First-principles data

low-density amorphous InGaZnO4 (5.53 g/cm³), H atom (neighbours Ga at 1.72 Å (which has 3 O), Ga at 1.72 Å (3 O), In at 2.43 Å (4 O); nearest O at 2.64 and 2.73 Å) at an O vacancy holding one H (charge +1; as H on metal; the missing O was bonded to 1 In and 2 Ga; nearest metals Ga at 1.8 Å, Ga at 1.8 Å, In at 2.2 Å, Zn at 3.4 Å and In at 3.4 Å) | r²SCAN (remark: such values missed their lab check, which had only other elements; a learned potential made the glass) | quadrupole coupling C_Q of ²H: 0.076 MHz | field-gradient asymmetry η: 0.34